First-principles data

## a shorted capacitor of wurtzite AlN (0001) between RuO2-ended SrRuO3(001) electrodes, 8 cation planes thick, cubic perovskite SrRuO3 strained to fit the film, single domain, at the interface that the polarization points away from
r2SCAN+rVV10 results
remark: not checked against measurements; an electrode reconstructed; an interface reacted
distance from the film's outermost cations to the electrode's first plane: 2.23 Å
buckling of the electrode's first plane: 2.90 Å
Bader charge of the nearer half of the electrode: -4.13 e/nm²
mean Bader charge of the film's outermost N: -1.55 e
greatest height of the film's N beyond its outermost cations: 2.65 Å

## gaseous HfF(NMe2)3, name: tris(dimethylamido)fluorohafnium
binary-encounter-Bethe (BEB) theory on Hartree-Fock orbitals with an ωB97M-V threshold results
remark: not checked against measurements; Hartree-Fock's electronic state may differ from DFT's
peak total electron-impact ionization cross section: 27.4 Å²
electron energy at the peak of the ionization cross section: 80 eV

## clean Si0.75Ge0.25(001)-(2×1) surface of a layer commensurate with the silicon lattice (−1.0% in-plane strain), reaction SiH2Cl2(g) → SiHCl2* + H* (dissociative adsorption) at the two atoms of one dimer (bare Ge and bare Ge), 2.36 nm² cell
transition-state theory on rev-vdW-DF2//r2SCAN+rVV10 results
remark: r2SCAN+rVV10 missed its lab check on barriers; one random arrangement of the alloy
log10 of the rate constant of crossing the barrier in s⁻¹ (from the adsorbed state, 800 °C): 9.0
log10 of the rate constant of crossing the barrier in s⁻¹ (from the adsorbed state, 1000 °C): 9.5

## amorphous indium zinc oxide with an atomic In:Zn ratio of 1:1, O atom (bonded to 4 In at 2.12 to 2.33 Å), defect-free, quenched sample 3
HSE06 on r2SCAN geometries results
remark: such values missed their lab check; a learned potential made the glass
quadrupole coupling C_Q of ¹⁷O: 2.46 MHz

## 4H-SiC (space group P6₃mc) with 1.56% of the Si atoms replaced by Al (7.6×10²⁰ cm⁻³), periodic array of neutral dopants, site beside 4 C (hexagonal), at the undoped r2SCAN lattice, site symmetry 3m, no spin-orbit coupling
TASK on r2SCAN geometries results
remark: not checked against measurements; another form is close in energy, and other methods may prefer it
Fermi level below the valence band edge: 0.124 eV
Fermi level below the conduction band edge: 3.056 eV

## La-doped zinc-blende Ga0.75Sc0.25N (12.5% of cations replaced), stress-free, one quasi-random Ga30Sc12La6N48 cell
DFT (PBEsol) results
remark: not checked against measurements
energy relative to the wurtzite phase: 52.3 meV per formula unit

## CuCl2(001) facet, ligand transfer Cl* + Zn(C2H5)2 → C2H5* + ZnCl(C2H5), which hands C2H5 to a top Cu atom (originally bonded to 4 Cl), 1.67 nm² cell
HSE06-D3(BJ)//r2SCAN+rVV10 results
remark: r2SCAN+rVV10 missed its lab check on barriers; a barrierless path may exist; a higher saddle may lie on the way; a lower magnetic state may exist; a spin crossing wasn't calculated; its electronic state is in doubt
activation barrier (from the adsorbed state): 0.43 eV
reverse barrier (from the adsorbed products): 0.61 eV

## pre-reaction complex for the gas-phase abstraction reaction TiBr4 + H → TiBr3 + HBr, doublet
PBE0-D3(BJ)//ωB97X-D3(BJ) results
remark: not checked against measurements
enthalpy at 298 K relative to the separated reactants: -1.7 kJ/mol